With r²SCAN+U+rVV10, we obtain for RbCr$_{2}$Cl$_{6}$ (space group P-31m) a calculated minimum direct energy gap of 0.18 eV.